1. Rh2Y3Li (space group P-3m1): r²SCAN optical absorption per unit volume of a small spherical particle in water between 400 and 700 nm 22 μm²/μm³, optical absorption per unit volume of a small spherical particle in water between 700 and 1350 nm 7.0 μm²/μm³
2. CuMg3Y (space group I4mm): r²SCAN optical absorption per unit volume of a small spherical particle in water between 400 and 700 nm 18 μm²/μm³, optical absorption per unit volume of a small spherical particle in water between 700 and 1350 nm 5.8 μm²/μm³
3. IrRhNiNb (space group Pmmm): r²SCAN optical absorption per unit volume of a small spherical particle in water between 400 and 700 nm 6.5 μm²/μm³, optical absorption per unit volume of a small spherical particle in water between 700 and 1350 nm 2.2 μm²/μm³
4. Al2GaCuRh2Hf3 (space group Amm2): r²SCAN optical absorption per unit volume of a small spherical particle in water between 400 and 700 nm 13 μm²/μm³, optical absorption per unit volume of a small spherical particle in water between 700 and 1350 nm 3.4 μm²/μm³
5. NiLa2Ge3 (space group P6/mmm): r²SCAN optical absorption per unit volume of a small spherical particle in water between 400 and 700 nm 15 μm²/μm³, optical absorption per unit volume of a small spherical particle in water between 700 and 1350 nm 4.6 μm²/μm³
6. Cs5Hg19 (space group I4/m): r²SCAN optical absorption per unit volume of a small spherical particle in water between 400 and 700 nm 16 μm²/μm³, optical absorption per unit volume of a small spherical particle in water between 700 and 1350 nm 9.4 μm²/μm³
7. Pt2PdHf (space group P4/mmm): r²SCAN optical absorption per unit volume of a small spherical particle in water between 400 and 700 nm 6.3 μm²/μm³, optical absorption per unit volume of a small spherical particle in water between 700 and 1350 nm 1.1 μm²/μm³
8. Nb4Ta3Zr (space group P4/mmm): r²SCAN optical absorption per unit volume of a small spherical particle in water between 400 and 700 nm 17 μm²/μm³, optical absorption per unit volume of a small spherical particle in water between 700 and 1350 nm 3.5 μm²/μm³
9. Bi2Mg (space group C2/m): r2SCAN+rVV10 optical absorption per unit volume of a small spherical particle in water between 400 and 700 nm 10 μm²/μm³, optical absorption per unit volume of a small spherical particle in water between 700 and 1350 nm 3.3 μm²/μm³
10. Sc5PdZn4 (space group P4/mmm): r²SCAN optical absorption per unit volume of a small spherical particle in water between 400 and 700 nm 20 μm²/μm³, optical absorption per unit volume of a small spherical particle in water between 700 and 1350 nm 8.0 μm²/μm³
11. Mg4Au3 (space group R-3m): r²SCAN optical absorption per unit volume of a small spherical particle in water between 400 and 700 nm 13 μm²/μm³, optical absorption per unit volume of a small spherical particle in water between 700 and 1350 nm 3.0 μm²/μm³
12. W2NbTa3 (space group P4/mmm): r²SCAN optical absorption per unit volume of a small spherical particle in water between 400 and 700 nm 14 μm²/μm³, optical absorption per unit volume of a small spherical particle in water between 700 and 1350 nm 5.0 μm²/μm³
13. Zn2Pt2MgSr (space group P-3m1): r²SCAN optical absorption per unit volume of a small spherical particle in water between 400 and 700 nm 21 μm²/μm³, optical absorption per unit volume of a small spherical particle in water between 700 and 1350 nm 5.6 μm²/μm³
14. In5CuIrLa (space group Imm2): r²SCAN optical absorption per unit volume of a small spherical particle in water between 400 and 700 nm 14 μm²/μm³, optical absorption per unit volume of a small spherical particle in water between 700 and 1350 nm 4.2 μm²/μm³
15. Sn2PtSr (space group Cmcm): r²SCAN optical absorption per unit volume of a small spherical particle in water between 400 and 700 nm 19 μm²/μm³, optical absorption per unit volume of a small spherical particle in water between 700 and 1350 nm 9.5 μm²/μm³
16. AuSc3C (space group Pm-3m): r²SCAN optical absorption per unit volume of a small spherical particle in water between 400 and 700 nm 15 μm²/μm³, optical absorption per unit volume of a small spherical particle in water between 700 and 1350 nm 8.5 μm²/μm³
17. Ca3NiC4 (space group C2/m): r²SCAN optical absorption per unit volume of a small spherical particle in water between 400 and 700 nm 17 μm²/μm³, optical absorption per unit volume of a small spherical particle in water between 700 and 1350 nm 14 μm²/μm³
18. SnZn6Cu6 (space group Immm): r²SCAN optical absorption per unit volume of a small spherical particle in water between 400 and 700 nm 10 μm²/μm³, optical absorption per unit volume of a small spherical particle in water between 700 and 1350 nm 1.8 μm²/μm³
19. β-Sb2Te3 (space group C2/m): r2SCAN+rVV10 optical absorption per unit volume of a small spherical particle in water between 400 and 700 nm 6.8 μm²/μm³, optical absorption per unit volume of a small spherical particle in water between 700 and 1350 nm 1.6 μm²/μm³
20. Cu3PtY3 (space group Imm2): r²SCAN optical absorption per unit volume of a small spherical particle in water between 400 and 700 nm 24 μm²/μm³, optical absorption per unit volume of a small spherical particle in water between 700 and 1350 nm 4.8 μm²/μm³
21. Ru2La3 (space group R-3c): r²SCAN optical absorption per unit volume of a small spherical particle in water between 400 and 700 nm 11 μm²/μm³, optical absorption per unit volume of a small spherical particle in water between 700 and 1350 nm 4.4 μm²/μm³
22. Sc10C3Bi4 (space group I4/mmm): r²SCAN optical absorption per unit volume of a small spherical particle in water between 400 and 700 nm 13 μm²/μm³, optical absorption per unit volume of a small spherical particle in water between 700 and 1350 nm 9.9 μm²/μm³
23. Pt2RhSb (space group Cmmm): r²SCAN optical absorption per unit volume of a small spherical particle in water between 400 and 700 nm 8.7 μm²/μm³, optical absorption per unit volume of a small spherical particle in water between 700 and 1350 nm 3.0 μm²/μm³
24. Mg4Au2Zn (space group R-3m): r²SCAN optical absorption per unit volume of a small spherical particle in water between 400 and 700 nm 11 μm²/μm³, optical absorption per unit volume of a small spherical particle in water between 700 and 1350 nm 3.2 μm²/μm³